Calculated properties

Within r²SCAN, tetragonal HgZnPb2Bi4 (I-4) is found to have a calculated density of 8.277 g/cm3, a mean NN distance of 2.826 Å, a unit cell dimension a of 6.700 Å, a cell length c of 13.55 Å and a Pb-site bond length averaged over the 4 nearest neighbours of 3.020 Å. Within OFR2, rhombohedral WAl5 (R32) (ε_[1-100] = +3.6%, uniaxial) is found to have a V/N of 15 Å^3/atom. Within HSE03, trigonal Al5InAs6 (P-31m) (under uniaxial strain of -3% in the [1-100] direction, other dimensions fixed) is found to have a DOS within ~0.4 eV of EF of 0.241 states/eV per atom, an E_strain of 7.675 meV per atom and an axial stress under uniaxial loading (tensile positive) of -4.421 GPa. rhombohedral Sc3InAlN5 (R3m) was studied in r²SCAN, where its unit cell dimension a equals 3.157 Å, its cell length c equals 38.28 Å, its calculated density equals 5.228 g/cm3 and its mean NN distance equals 2.206 Å. monoclinic Ca4Si2Se7S (Pm) (+1.6% (100) biaxial strain, out-of-plane dimension fixed) was studied in PBEsol0, where its computed smallest direct gap equals 3.999 eV. Within LAK, tetragonal Si2GeC (P-4m2) is found to have a DOS within ~0.4 eV of EF of 0.107 states/eV per atom. tetragonal Fe6AlGe (P4/mmm) was studied in PBEsol+DMFT, where its maximum PM-phase persistent d-shell moment equals 1.718 μ_B and its largest instantaneous d-shell magnetic moment equals 2.287 μ_B. Within LDA, tetragonal yttrium oxyfluoride (P4/nmm) (+3% shear, axes [110] and [001]) is found to have an E_strain of 1.566 meV per atom and a shear stress component of 1.313 GPa. Within SCAN+rVV10, InGaAl2Sb4 (P3m1) (remark: doubtful: the cell isn't fully relaxed) is found to have a V/N of 30 Å^3/atom. Within PBEsol+D3, monoclinic Cu4Si2S4TeSe (Cm) is found to have a hole effective mass (harmonic mean over directions) of 0.337 m0. Within LDA, Ru2CuAl3 (P4/mmm) (remark: without LO-TO splitting) is found to have a maximum zone-center phonon frequency (no LO-TO splitting) of 384 cm^-1. Within r²SCAN, orthorhombic aluminum arsenate (AlAsO4) (Cmcm) is found to have a lowest zone-center optical phonon frequency (negative if imaginary) of 173.0 cm^-1, an average lattice thermal conductivity at 300 K of 17.73 W/mK and a mean κ_lat of the monoisotopic crystal at T = 300 K of 17.75 W/mK.